Simulation summary

When FeMgSn [P4/nmm] (spin spiral with a rotation angle of 90°) is calculated with DFT (PBEsol), the mean NN distance is 2.724 angstrom.